1. CsPbBiI6 (space group P312, trigonal): PBEsol+D3(BJ) (remark: doubtful: it includes the strain energy of another functional's geometry) formation energy per atom -1.05 eV/atom
2. SrAuCuSi2 (space group I-4m2, tetragonal), +1.6% [001] uniaxial strain, lateral dimensions fixed: PET-OMAD-S (machine-learned potential) lowest q = 0 optical phonon frequency ν_opt (minus sign if imaginary) 70.08 cm-1